Simulation summary

Rb3AuGe4 (Pmmn); r²SCAN + SOC; r2SCAN band gap with spin-orbit coupling: 0.98 eV
RhPd3Pt2 (P4/mmm); DFT (r2SCAN); dNN(Rh–Pd): 2.73 Å; NN Pd–Pd separation: 2.74 Å; NN Pt–Pt separation: 2.74 Å
PrBi2O4I (P4/mmm); hybrid DFT (HSE06) (remark: 4f levels left out); calculated lowest direct bandgap: 2.46 eV
monoclinic Al3AsSe3 (Cm); r²SCAN+rVV10 shifted to the HSE06 gap; refractive index along the b axis at 589 nm: 2.61; n at 589 nm along the indicatrix axis 23° from the crystallographic c axis: 2.63; refractive index at 589 nm in a direction 32° from the a axis: 2.64
HgCdS2 (R3m); r²SCAN+rVV10; electron effective mass: 0.08 mₑ
cubic Ti4Zn3LaO12 (Im-3); r²SCAN+U; net magnetization: 0.055 T; spin polarization ratio at the Fermi level: 100 %
rhombohedral NiAg3Na3F8 (R-3m); r²SCAN+U shifted to the HSE06 gap; energy at which direct absorption first reaches 1 per micrometre: 4.46 eV; calculated blueshift of the absorption onset from the bandgap: 0.76 eV; energy at which direct absorption first reaches 10 per micrometre: 6.32 eV; α_dir(589 nm): 0.00 per μm; ideal solar cell efficiency for a 0.5 μm thick absorber with direct absorption only: 0.0 %
orthorhombic InV3C (Cmcm); DFT (r2SCAN); elastic stiffness constant C11: 324 GPa; elastic stiffness constant C12: 64.9 GPa; elastic stiffness constant C13: 86.5 GPa; elastic stiffness constant C22: 189 GPa; elastic stiffness constant C23: 118 GPa; elastic stiffness constant C33: 287 GPa
hexagonal SnGaV4N2 (P-6m2); DFT (r2SCAN); principal EFG component Vzz at the Ga site: -15.3 ×10²¹ V/m²; η of the EFG at Ga: 0.00; magnitude of CQ(Ga): 63.1 MHz; highest Ga NQR frequency: 31.6 MHz; principal EFG component Vzz at the Sn site: -27.5 ×10²¹ V/m²; η of the EFG at Sn: 0.00
monoclinic NiCu2GeSe4 (C2); hybrid DFT (HSE06); calculated lowest direct bandgap: 1.08 eV
Mn2FeSi (I4/mmm); DFT (r2SCAN); dNN(Fe–Si): 2.37 Å; dNN(Mn–Fe): 2.49 Å; NN Mn–Mn separation: 2.53 Å
Ta3SnC2 (P63/mmc); DFT (r2SCAN); optical absorption per unit volume of a small spherical particle in water between 400 and 700 nm: 15 μm²/μm³; optical absorption per unit volume of a small spherical particle in water between 700 and 1350 nm: 3.8 μm²/μm³
tetragonal In2Ir4CaGe4 (I-42m); r²SCAN shifted to the HSE06 gap; calculated blueshift of the absorption onset from the bandgap: 0.58 eV; energy at which direct absorption first reaches 10 per micrometre: 1.09 eV; α_dir(589 nm): 26 per μm; ideal solar cell efficiency for a 0.5 μm thick absorber with direct absorption only: 4.6 %
hexagonal FeNd4OS6 (P6_3mc); DFT (r2SCAN) (remark: 4f levels left out); energy above the ground-state hull: 37 meV per atom; density: 5.50 g/cm3; net non-4f magnetic moment: 4 μB per formula unit
orthorhombic Ca5P4 (Cmce); r²SCAN shifted to the HSE06 gap; calculated blueshift of the absorption onset from the bandgap: 0.52 eV; energy at which direct absorption first reaches 10 per micrometre: 2.80 eV; α_dir(589 nm): 2.5 per μm; ideal solar cell efficiency for a 0.5 μm thick absorber with direct absorption only: 17.1 %
orthorhombic Ca4N4Se (Pnma); DFT (r2SCAN); NN N–N separation: 1.30 Å; dNN(Ca–N): 2.20 Å; dNN(Ca–Se): 2.96 Å
LiAg2SbCl6 (R3); r²SCAN shifted to the HSE06 gap; ordinary refractive index at 589 nm: 2.14; nc(589 nm): 2.09
monoclinic Pu2PaCs3S6 (C2/m); r²SCAN+rVV10; elastic stiffness constant C46: 10.7 GPa
SrFeO2I (C2/m); r²SCAN+U; net magnetization: 0.0 μ_B/atom
rhombohedral In4Ag2PdBa (R-3m); DFT (r2SCAN); ωp: 4.98 eV; root-mean-square Fermi velocity: 7.64 ×10⁵ m/s; ρ0λ product: 16.1 ×10⁻¹⁶ Ω m²; minimum plasma energy ħω_p: 1.99 eV; Drude plasma energy (maximum over directions): 5.93 eV; figure of merit ρλ along the optimal transport axis: 11.7 ×10⁻¹⁶ Ω m²
monoclinic Pd2AgF6 (C2/m); DFT (r2SCAN); enthalpy of formation: -1.3 eV per atom
BiTaW2O10 (Amm2); DFT (r2SCAN); 5d orbital population per W atom (occupied states): 3.0; barycentre of the filled part of the W 5d band referenced to the valence band edge Ev: -5.77 eV; 2p orbital population per O atom (occupied states): 4.8; barycentre of the filled part of the O 2p band referenced to the valence band edge Ev: -3.75 eV
cubic SnRhTcTi (F-43m); DFT (r2SCAN); Re εr at 633 nm wavelength: 24; imaginary part of the relative permittivity at 633 nm: 30
monoclinic AuBa2As2 (C2/m); r²SCAN+rVV10; enthalpy of formation: -1.1 eV per atom